Al2MgO4 (No. 62) by r2SCAN → shortest Al–O bond length 1.76 Å, shortest Mg–O bond length 1.97 Å
C20H13BrO2S (No. 2) by r²SCAN+rVV10 → shortest C–H bond length 1.08 Å, shortest C–O bond length 1.36 Å, distance between nearest carbon atoms 1.38 Å, shortest O–S bond length 1.49 Å, shortest C–Br bond length 1.90 Å
AcF8Hg2Na (No. 10) by r2SCAN → shortest Hg–F bond length 2.21 Å, shortest Na–F bond length 2.27 Å, shortest Ac–F bond length 2.47 Å
MnNa2Te2 (No. 72) by r²SCAN+rVV10 → shortest Mn–Te bond length 2.71 Å, shortest Na–Te bond length 3.14 Å
CaPd4Ga2 (P42/mnm) by r2SCAN → shortest Pd–Ga bond length 2.53 Å, shortest Ca–Ga bond length 3.04 Å
Cl18KLuTa6 (No. 146) by r2SCAN → shortest Ta–Cl bond length 2.45 Å, shortest Lu–Cl bond length 2.58 Å, shortest K–Cl bond length 3.46 Å
C2GeV4Zn (No. 187) by r2SCAN → shortest V–C bond length 2.00 Å, shortest V–Ge bond length 2.61 Å, shortest V–Zn bond length 2.74 Å
N2S2Sn (No. 12) by r²SCAN+rVV10 → distance between nearest nitrogen atoms 1.09 Å, shortest Sn–S bond length 2.57 Å
Ga5PtSc (No. 123) by r2SCAN → shortest Pt–Ga bond length 2.56 Å, distance between nearest gallium atoms 2.82 Å, shortest Sc–Ga bond length 2.86 Å
F12Fe2Pb3 (No. 2) by r²SCAN+U → shortest Fe–F bond length 1.90 Å, shortest Pb–F bond length 2.35 Å
Ni9SbV2 (No. 123) by r2SCAN → shortest V–Ni bond length 2.44 Å, distance between nearest nickel atoms 2.47 Å, shortest Ni–Sb bond length 2.53 Å
ScPt2B (P6222) by r2SCAN → shortest Pt–B bond length 2.04 Å, shortest Sc–B bond length 2.89 Å
Ge6Sc5Zr5 (No. 38) by r2SCAN → shortest Sc–Ge bond length 2.71 Å, shortest Zr–Ge bond length 2.73 Å, distance between nearest scandium atoms 2.84 Å
Hf3InZn2 (No. 123) by r2SCAN → shortest Hf–Zn bond length 2.85 Å, distance between nearest indium atoms 3.05 Å
MnS6Sb2Tl2 (No. 12) by r²SCAN+rVV10 → shortest Mn–S bond length 2.45 Å, shortest Sb–S bond length 2.66 Å, shortest Tl–S bond length 3.07 Å
Cu2O6TeZn (No. 15) by r²SCAN+U → shortest Cu–O bond length 1.89 Å, shortest Te–O bond length 1.91 Å, shortest Zn–O bond length 1.93 Å
KCm2NbO6 (No. 12) by r2SCAN → shortest Nb–O bond length 1.83 Å, closest curium–oxygen separation 2.30 Å, shortest K–O bond length 2.60 Å
CeCl8Co2 (No. 15) by r²SCAN+U+rVV10 → shortest Co–Cl bond length 2.41 Å, shortest Ce–Cl bond length 2.63 Å
AgAuZn6 (No. 187) by r2SCAN → distance between nearest zinc atoms 2.71 Å, shortest Ag–Zn bond length 2.73 Å, shortest Au–Zn bond length 2.75 Å
Na4Y3InO8 (R-3m) by r2SCAN → shortest In–O bond length 2.25 Å, shortest Y–O bond length 2.26 Å, shortest Na–O bond length 2.48 Å
CoPtSc3 (No. 2) by r2SCAN → shortest Sc–Co bond length 2.58 Å, shortest Sc–Pt bond length 2.68 Å
AuNSr6 (No. 12) by r²SCAN+rVV10 → shortest Sr–N bond length 2.63 Å, shortest Sr–Au bond length 3.07 Å
Cl3CuITl2 (No. 71) by r²SCAN+rVV10 → shortest Cu–Cl bond length 2.37 Å, shortest Cu–I bond length 2.68 Å, shortest Tl–Cl bond length 3.07 Å
Br6Ra2V (No. 14) by r²SCAN+U+rVV10 → shortest V–Br bond length 2.64 Å, shortest Ra–Br bond length 3.33 Å